Computed values

| formula | case | theory | remark | result |
|---|---|---|---|---|
| InGaZnO4 (amorphous, quench rate = 270 K/ps) | In atom (with a share of the trapped electrons; neighbours O at 2.19, 2.21, 2.22, 2.34 and 2.52 Å; nearest metal In at 2.66 Å; 4.64 Å from the defect) at an O vacancy holding one H (charge -1; as H on metal; the missing O was bonded to 1 In, 1 Ga and 1 Zn; nearest metals Zn at 1.5 Å, Ga at 2.0 Å, In at 2.8 Å, In at 3.2 Å and Ga at 3.3 Å) | LAK on r2SCAN geometries | such values missed their lab check, which had only other elements; a learned potential made the glass; it may ionize in a larger cell; metals trap two of the electrons, and in HSE06 such forms are almost never as stable as charge +1 | indium-115 quadrupolar coupling C_Q -336 MHz; asymmetry parameter η of the electric field gradient tensor 0.74 |
| Si27C18O45H54 model of organosilicate glass (SiCOH) with a methyl-to-silicon ratio of 2:3 | one triplet O2 molecule, at the migration bottleneck of one glass model, centred 1.87 Å from the nearest atom before gas insertion, tightest contact 2.54 Å from guest O to host H | r2SCAN+rVV10 | not checked against measurements; the glass is a bond-switching model; the search can miss sites where the gas takes an electron or reacts; what the saddle joins is unconfirmed | gas permeation barrier, taken as the maximum insertion energy along the easiest path through the glass with respect to the free gas -0.07 eV; activation energy for diffusion, from the most stable site to the top of the easiest path through the glass 0.15 eV; ZPE-corrected minus uncorrected permeation barrier 0.02 eV |
| the gas-phase ion-pair formation e⁻ + Htfac → CH3C(O)CHCCF3⁺ (as loosely held pieces) + OH⁻ + e⁻ | parent molecule: trifluoroacetylacetone (enol) | r2SCAN-D4//ωB97X-D3(BJ) | not checked against measurements | thermochemical threshold Eth(0 K) 11.31 eV |
| Ti(NH)Br(ads) → Ti(NH)(ads) + Br(ads) on TiN(100) with mixed N/Ti termination | - | harmonic transition-state theory on optB88-vdW//rev-vdW-DF2 | the same calculation in rev-vdW-DF2 missed its lab check on barriers | log10 of the forward rate constant in s⁻¹ at 200 °C -0.9; log10 of the forward rate constant in s⁻¹ at 300 °C 1.5; log10 of the forward rate constant in s⁻¹ at 400 °C 3.2; log10 of the reverse rate coefficient in s⁻¹ per surface site at 300 °C, for unit coverages of the reacting species 12.8 |
| w-Al0.75Sc0.25N with 6.25% Si and 2.08% compensating vacancies on the cation sublattice | (0001) thin film under +3% biaxial strain, one quasirandom Al32Sc12Si3N48 supercell | r2SCAN+rVV10 | - | density ρ 3.266 g/cm3; effective polar phonon wavenumber perpendicular to c 581 1/cm; effective polar phonon frequency for E ∥ c 453 1/cm |
| reaction Mo((CH3)3CN)2(N(CH3)2)2* → Mo((CH3)3CN)2(N(CH3)2)* + N(CH3)2* on Si-terminated Mo3Si(110) | - | RPBE//rev-vdW-DF2 | the barrier may be far too high, as the path may not begin at the reactant's lowest pose; the reactant is unbound in this method, so this means little | transition-state energy relative to the adsorbed reactant 0.62 eV |
| loss of one H atom from adsorbed CH2C(C)CH to the Mo(111) surface, leaving CHC(C)CH* and H* | - | RPBE//rev-vdW-DF2 | - | transition-state energy relative to the adsorbed reactant 0.85 eV |
| Si(001) channel with La-doped HfO2/SiO2 as gate dielectric | O atom (bonded to 2 Si at 1.66 Å and 1 La at 2.98 Å; 2.8 Å into the amorphous SiO2 from the Si/SiO2 interface at the channel's upper face) in a stack | PBEsol ΔSCF on HSE06 geometries | atoms' shifts narrowly missed their lab check; one small model of the interface | O 1s core-level shift relative to the mean binding energy inside the amorphous SiO2 on the channel's top face 0.39 eV; O 1s initial-state shift with respect to the average binding energy in the interior of the amorphous SiO2 on top of the channel 0.62 eV; screening contribution to the O 1s binding-energy shift, referenced to the average inside the amorphous SiO2 on top of the channel -0.23 eV |
| gas-phase silylation Ni(CH2CHCH2)Cp + SiH4 → Ni(SiH3)Cp + CH3CHCH2 | - | PW6B95-D3(BJ)//ωB97X-D3(BJ) | not checked against measurements; part of the path wasn't followed, so the barrier may be higher | enthalpy barrier at 298 K with respect to the free reactants on the singlet potential energy surface 84.8 kJ mol⁻¹ |
| Langmuir–Hinshelwood step cyclo[C(C(CH)(CH3))CHCHC(CH3)CHCH](a) + O(a) → cyclo[C(C(CH)(CH3))CHCHC(CH2)CHCH](a) + OH(a) over Ru(10-11) | - | harmonic transition-state theory on r2SCAN+rVV10//rev-vdW-DF2 | the same calculation in rev-vdW-DF2 missed its lab check on barriers | log10(kf/s⁻¹) at 200 °C, per site at unit coverages 3.0; log10(kf/s⁻¹) at 300 °C, per site at unit coverages 4.7; log10(kf/s⁻¹) at 400 °C, per site at unit coverages 5.9; log10 of the reverse rate coefficient in s⁻¹ per surface site at 300 °C, for unit coverages of the reacting species 3.5 |
| shorted parallel-plate capacitor made of (0001)-oriented WZ Al0.67Sc0.33N and (001)-oriented, rhodium-terminated RhAl electrodes | 8 cation planes thick, ordered alloy with zigzag chains of the rarer cation, CsCl-type RhAl strained to fit the film, abrupt single-domain model, at the interface that the polarization points toward | r2SCAN+rVV10 | not checked against measurements; the electrode is strained by up to 5.3% | areal density of contacts between scandium in the film and rhodium in the electrode 14.5 per nm²; min. contact length (film Sc to electrode Rh) 2.58 Å; mean contact distance between the film's scandium and the electrode's rhodium atoms 3.03 Å; areal density of contacts between scandium in the film and aluminum in the electrode 1.2 per nm²; min. contact length (film Sc to electrode Al) 3.45 Å; mean contact distance between the film's scandium and the electrode's aluminum atoms 3.45 Å |
| the gas-phase dissociative electron attachment e⁻ + HfCl(OMe)3 → HfCl(OMe)2⁻ + OCH3 | - | B2GP-PLYP-D3(BJ)//ωB97X-D3(BJ) | not checked against measurements | thermochemical threshold Eth(0 K) 4.60 eV |
| a free-standing (011) film of 8 cation layers cut from polar orthorhombic (Pca21) Hf0.5Zr0.5O2 | polar axis c, Hf and Zr in alternate planes, with 1 × (Cl⁻ added on the positive face and H⁺ added on the negative face) per 37 Å² cell | r2SCAN+rVV10 | not checked against measurements | ⟨q_Bader⟩ of cations in cation layer 1 (numbered from the surface that P points to) 2.60 e; ⟨q_Bader⟩ of cations in cation layer 2 (numbered from the surface that P points to) 2.65 e; ⟨q_Bader⟩ of cations in cation layer 3 (numbered from the surface that P points to) 2.66 e; ⟨q_Bader⟩ of cations in cation layer 4 (numbered from the surface that P points to) 2.67 e; ⟨q_Bader⟩ of cations in cation layer 5 (numbered from the surface that P points to) 2.67 e; ⟨q_Bader⟩ of cations in cation layer 6 (numbered from the surface that P points to) 2.67 e |
| bare Co(0001) | O atom (in MoO2; bonded to Mo, and to 3 Co of the surface) of the adsorbed product of the step MoO2Cl* → MoO2* + Cl* (earlier: MoO2Cl2 dissociates at its bond to Cl), coverage 1.19 per nm² | PBEsol ΔSCF on r2SCAN+rVV10 geometries | not checked against measurements; the product may have lower forms | chemical shift of the oxygen 1s binding energy relative to oxygen bonded to molybdenum in MoO2Cl2 vapour, corrected by adding the work function of the adsorbate-free surface -2.66 eV |
| HCl + SiF2(OSiH3)2 reaction yielding SiF2Cl(OSiH3) + SiH3(OH) in water | 1 M in pure H2O, no dissociation, no explicit solvent waters | r2SCAN-D4/SMD//B3LYP-D4 | checked against only a few measurements | ΔG_rxn at 25 °C 28.9 kJ mol⁻¹ |
| t-phase HfO2 (space group P42/nmc) with 3.12 cation% Ca and 6.25 cation% Nb | zero pressure, one Hf29Nb2CaO64 SQS | r²SCAN | not checked against measurements; the tetragonal cell is distorted, and is tetragonal only on average | mean optical dielectric constant 4.81 |